Simulation summary

Q: What does PBE+U give for Eu2SrAlP3 (Cmce)?
A: The energy of formation is -1.1 eV per atom.

Q: What does r²SCAN give for cubic Mn3ZnTe4 (No. 215)?
A: The energy of formation is -0.6 eV per atom.

Q: What does PBEsol give for rhombohedral Zn2SnHfO6 (No. 146)?
A: The energy of formation is -2.2 eV per atom.

Task: estimate the PBE result for tetragonal Hf10FeSb5 (No. 97).
Answer: energy of formation -0.4 eV per atom